DFT results

According to r2SCAN+rVV10 shifted to the HSE06 gap, Na3MnTi2Te6 in C2/m has a n(589 nm) at 38° from the a axis of 3.05, an index of refraction for b-polarized light (589 nm) of 3.06 and a refractive index at 589 nm at 20° to the c axis of 3.17.